DFT results

r²SCAN+U run on CaCuMg14O16 (Pmmm, orthorhombic) finished: mean Bader charge (Ca) = 1.47 e, mean Bader charge (Cu) = 1.16 e, mean Bader charge (Mg) = 1.74 e, mean Bader charge (O) = -1.69 e
r²SCAN run on YSc2Ru (Immm, orthorhombic) finished: mean Bader charge (Y) = 0.95 e, mean Bader charge (Sc) = 0.98 e, mean Bader charge (Ru) = -2.91 e
r²SCAN+rVV10 run on Cs2CdZrS4 (Fddd, orthorhombic) finished: mean Bader charge (Cs) = 0.83 e, mean Bader charge (Cd) = 0.79 e, mean Bader charge (Zr) = 2.00 e, mean Bader charge (S) = -1.11 e
r²SCAN run on La3C3Cl2 (P21/c, monoclinic) finished: mean Bader charge (La) = 1.71 e, mean Bader charge (C) = -1.16 e, mean Bader charge (Cl) = -0.82 e
r²SCAN run on Zr3Ni8Cu (R3m, rhombohedral) finished: mean Bader charge (Zr) = 1.55 e, mean Bader charge (Ni) = -0.56 e, mean Bader charge (Cu) = -0.19 e
r²SCAN+rVV10 run on LiTlPbI4 (P21/m, monoclinic) finished: mean Bader charge (Li) = 0.88 e, mean Bader charge (Tl) = 0.64 e, mean Bader charge (Pb) = 1.05 e, mean Bader charge (I) = -0.64 e
r²SCAN run on Pd4CuSn (C2/m) finished: mean Bader charge (Pd) = -0.27 e, mean Bader charge (Cu) = 0.23 e, mean Bader charge (Sn) = 0.84 e
r²SCAN+rVV10 run on Rb2CoPt2S4 (C2/m, monoclinic) finished: mean Bader charge (Rb) = 0.83 e, mean Bader charge (Co) = 0.67 e, mean Bader charge (Pt) = 0.10 e, mean Bader charge (S) = -0.63 e